Ag2PbBr4 (space group Cmmm) was studied in DFT (r2SCAN), where its energy of formation equals -0.69 eV per atom.
Within hybrid DFT (HSE06), Na2TiO3 (space group C2/m) is found to have an energy of formation of -2.49 eV per atom. In experiments on Na2TiO3 (phase not stated), the formation enthalpy is -380 kcal/mol (298 K).
SiNI (space group Pca21) was studied in r²SCAN+rVV10, where its energy of formation equals -0.86 eV per atom.
Within DFT (r2SCAN), YbAlSi (space group I41md) is found to have an energy of formation of -0.54 eV per atom.